Simulation summary

Compound  Symmetry  System  Method  IP [eV]
K2Fe(SO4)2·6H2O  P21/c  (010) surface, ending in O over H, from the bulk band edges  HSE06 hybrid DFT  5.19
cubic ordered GaSb0.125As0.875(100)  F-43m, no. 216  top layer half a layer of Ga, then 4 As, from the bulk band edges  HSE06 hybrid DFT  4.50
monoclinic AlH2P3O10·2H2O(100)  P2/c, no. 13  top layer H, then H and 2 O, from the bulk band edges  r2SCAN+rVV10  8.30
double perovskite RuGdSr2O6(10-1)  -  top layer O, then O and O, from the bulk band edges  HSE06 hybrid DFT  6.15
monoclinic Ba2VO9P2(100)  C2/c, no. 15  top layer O, then O and Ba, from the bulk band edges  r2SCAN+U  5.06
trigonal Zn2CaAs2(10-12)  P-3m1, no. 164  top layer As, then Zn, from the bulk band edges  r2SCAN meta-GGA  4.47
ullmannite-type IrBiSe(110)  -  top layer Bi, then IrBiSe, from the bulk band edges  r2SCAN meta-GGA  4.77
monoclinic Ba2CdB2O6(11-2)  C2/m, no. 12  top layer O, then O and Ba, from the bulk band edges  r2SCAN meta-GGA  5.10
cubic Gd2BaO4(111)  Fd-3m, no. 227  top layer half a layer of Gd, then Ba, from the bulk band edges  HSE06 hybrid DFT  2.63
monoclinic VTiMnSe2S2(001)  Cm, no. 8  top layer Se, then TiS, from the bulk band edges  HSE06 hybrid DFT  5.25
Cd2Ge2As3P  C2  (11-1) surface, ending in As over Ge, from the bulk band edges  HSE06 hybrid DFT  5.24
rhombohedral B6O(0001)  R-3m, no. 166  top layer O, then 3 B, from the bulk band edges  HSE06 hybrid DFT  5.90